DFT results

Zn4HgTe5 (R3m), on the lattice of Cd4HgTe5 by r²SCAN => calculated energy gap 0.3 eV